We ran DFT-PBEsol on V2Au3N in P-3m1, no. 164 and found that its total magnetic moment per atom is 0.00 μB/atom.